Computed values

tetragonal P4mm PbZr₀.₅Ti₀.₅O₃(001) slab between two TiN(001) contacts held at the same potential, 17 cation planes thick, ending in PbO, ordered alloy, rock-salt TiN strained to fit the film, abrupt single-domain model, planes counted from the interface that the polarization points away from by r2SCAN+rVV10 (remark: not checked against measurements; the electrode is strained by up to 5.5%) => layer-resolved out-of-plane cation–anion polar shift (cation layer 13) 0.51 Å, layer-resolved out-of-plane cation–anion polar shift (cation layer 14) 0.38 Å, layer-resolved out-of-plane cation–anion polar shift (cation layer 15) 0.49 Å, layer-resolved out-of-plane cation–anion polar shift (cation layer 16) 0.41 Å, layer-resolved out-of-plane cation–anion polar shift (cation layer 17) 0.26 Å